DFT results

[r2SCAN] VCu2LiO4 (P-42m), temperature: 900, carriers: electrons, doping: 19: share of polar phonons in the pure crystal's scattering of electrons at 900 K = 82 %, electrons' deformation potential = 1.5 eV, electronic permittivity, as AMSET was given it = 7.8, static permittivity, as AMSET was given it = 11.5, polar phonon's effective energy = 48 meV, longitudinal modulus, as AMSET was given it = 126 GPa